Task: estimate the r2SCAN+rVV10 on rev-vdW-DF2 geometries result for an ordered monolayer of the phosphonic acid C11H25O4P (R-PO(OH)2 → RPO3H* + ½ H2, R = 11-hydroxyundecyl) on unmodified platinum (111) (packing density 5 molecules/nm², 1 per supercell) (remark: this kind of calculation missed its lab check; such changes were mostly too negative; includes a rearrangement of the surface).
Answer: work function shift relative to the uncoated surface -1.91 eV